NdSbSe (space group Pnma), (111) surface / r²SCAN / surface energy γ 0.66 J m-2
Au1 Gd1 In1(20-21) surface (space group P-62m) / r²SCAN / surface energy γ 1.13 J m-2
N4 Sc1 Zr5(100) surface (space group C2/m) / r²SCAN / surface energy γ 1.53 J m-2
As12 Be8 P3 Sb1 Sn8(11-2) surface (space group C2) / r²SCAN (remark: may be polar) / surface energy γ 0.89 J m-2
Ca3Cu2Sn2P4 (space group P-3m1), (0001) surface / r²SCAN+rVV10 / surface energy γ 0.19 J m-2
Cd1 K6 Te4(10-10) surface (space group P63mc) / r²SCAN / surface energy γ 0.21 J m-2
S2 Sb4 Se1(0001) surface (space group R-3m) / r²SCAN+D4 / surface energy γ 0.16 J m-2
Heusler Co2MnGe(331) surface / r²SCAN / surface energy γ 2.27 J m-2
Sb1 Sc2 Te1(10-12) surface (space group P63/mmc) / r²SCAN / surface energy γ 0.83 J m-2
Rb1 Sb1 Te2(10-14) surface (space group R-3m) / r²SCAN+rVV10 / surface energy γ 0.25 J m-2
HoAgTe2 (space group P-421m), (102) surface / r²SCAN / surface energy γ 0.44 J m-2
La2MgSi2 (space group P4/mbm), (211) surface / r²SCAN / surface energy γ 1.07 J m-2
Pt1 Si1 Ti1(101) surface (space group Pnma) / r²SCAN+rVV10 / surface energy γ 2.57 J m-2
H4 Ni3 O5(0001) surface (space group P-3m1) / r²SCAN+U+rVV10 / surface energy γ 0.33 J m-2
Fe2 Mg2 O24 P5 Ti2 V1(2-11) surface (space group P1) / r²SCAN+U / surface energy γ 0.66 J m-2
Ge1 O6 Te1 Zn1(11-20) surface (space group P-31c) / r²SCAN / surface energy γ 1.03 J m-2